Computed values

According to r2SCAN meta-GGA, Mg16Al13 (Cm) has a NN Al–Al separation of 2.67 angstrom, a Mg–Al nearest-neighbor distance of 2.84 angstrom and a NN Mg–Mg separation of 3.01 angstrom.
At the r2SCAN+rVV10 level, Au2SiS3 (Pnnm) shows a hull distance of 60 meV atom⁻¹, an E_coh of 3.96 eV/atom, a volumetric mass density of 6.38 g/cc and a DFT+SOC formation energy of -0.331 eV/atom.
At the r2SCAN meta-GGA level, Th2Ni17 (P63/mmc) shows a Th 6d partial density of states at the Fermi level per eV per Th atom of 0.31, a Th 5f partial density of states at the Fermi level per eV per Th atom of 0.11 and a Ni 3d partial density of states at the Fermi level per eV per Ni atom of 1.08.
According to r2SCAN meta-GGA, Ba7IrAu3 (Cm) has an average Bader volume of Ba of 36.4 Å³, an average Bader volume of Ir of 43.0 Å³ and an average Bader volume of Au of 48.0 Å³.
At the r2SCAN meta-GGA level, Y2Au3Al5 (Cmc21) shows a 4d-projected electron count per Y site in the occupied bands of 2.3, a mean energy of the filled yttrium 4d states measured from the Fermi level of -2.59 eV, a 5d-projected electron count per Au site in the occupied bands of 9.5, a mean energy of the filled gold 5d states measured from the Fermi level of -5.86 eV, a 3p-projected electron count per Al site in the occupied bands of 2.3 and a mean energy of the filled aluminum 3p states measured from the Fermi level of -3.38 eV.
At the r2SCAN+rVV10 level, BaInN (C2/m) shows an atomic volume of 26.5 Å³/atom.
According to r2SCAN meta-GGA, W2B (I4/mcm) has a 450 nm reflectance of 51 %, a 550 nm reflectance of 49 %, a 633 nm reflectance of 49 % and a 650 nm reflectance of 50 %.
According to r2SCAN meta-GGA, LaRh2Al5 (Immm) has a width of the hyperbolic frequency range of 0.00 eV and an average interband dielectric loss factor ε″ over the 800–2500 nm band of 35.
According to r2SCAN meta-GGA, Y2RhPtGa4 (Amm2) has a NN Ga–Ga separation of 2.57 angstrom, a Rh–Ga nearest-neighbor distance of 2.59 angstrom, a Pt–Ga nearest-neighbor distance of 2.62 angstrom, an Y–Rh nearest-neighbor distance of 2.90 angstrom and an Y–Pt nearest-neighbor distance of 2.92 angstrom.
According to r2SCAN meta-GGA, CuInZrSe3 (Cmcm) has a calculated bandgap of 0.44 eV.
At the r2SCAN meta-GGA level, NiPt6Ga (P4/mmm) shows a DOS(E_F) (with SOC) of 1.01 per eV per atom.
According to r2SCAN meta-GGA, Mn5ON4 (Immm) has a highest spin moment in any atom-centred sphere of 3.68 Bohr magnetons.